Calculations on an N vacancy near the interface of Si$_3$N$_4$ on the polar faces of Al$_{0.25}$Ga$_{0.75}$N (in the Al$_{0.25}$Ga$_{0.75}$N layer, 3.9 Å from its metal-polar (0001) boundary with Si$_3$N$_4$ (interface 1)) with TASK (remark: one site in one model; the same calculation in HSE06 missed its lab check) yield a thermodynamic charge-state transition energy (+3/+1) from the valence band top of Al$_{0.25}$Ga$_{0.75}$N of 0.11 eV, a thermodynamic charge-state transition energy (+1/0) from the valence band top of Al$_{0.25}$Ga$_{0.75}$N of 2.58 eV and a thermodynamic charge-state transition energy (0/-1) from the valence band top of Al$_{0.25}$Ga$_{0.75}$N of 2.87 eV. With TASK, we obtain for a nitrogen dangling bond with three Ga neighbours plus an added F atom, near the interface of SiO$_2$ grown on the polar faces of Al$_{0.25}$Ga$_{0.75}$N (1.1 Å deep in Al$_{0.25}$Ga$_{0.75}$N, interface 2, N-face (000$\bar{1}$) Al$_{0.25}$Ga$_{0.75}$N/SiO$_2$) (remark: one site in one model; one charge is only metastable; a lower structure may be missing; the carrier is trapped on other atoms nearby; the same calculation in HSE06 missed its lab check) a thermodynamic charge-state transition energy (+2/+1) from the valence band top of Al$_{0.25}$Ga$_{0.75}$N of -0.93 eV. With hybrid DFT (HSE06), we obtain for substitutional N on the O site near the interface of Al$_2$O$_3$ on Al$_{0.25}$Ga$_{0.75}$N(0001) (Ga-face (0001) Al$_{0.25}$Ga$_{0.75}$N against a-Al$_2$O$_3$, interface 1, 1.0 Å into the amorphous side, local environment 2 Al + 1 Ga) (remark: one site in one model; includes a wider rearrangement of the stack; not converged with the cell's size; this method missed its lab check) a thermodynamic charge-state transition energy (+2/0) from the valence band top of Al$_{0.25}$Ga$_{0.75}$N of 1.20 eV, an energy from the +2/0 defect transition level up to the Al$_{0.25}$Ga$_{0.75}$N CBM of 2.51 eV, a (+2/0) charge transition level above the a-Al$_2$O$_3$ VBM of 1.51 eV and an energy from the +2/0 transition level up to the amorphous Al$_2$O$_3$ CBM of 3.93 eV.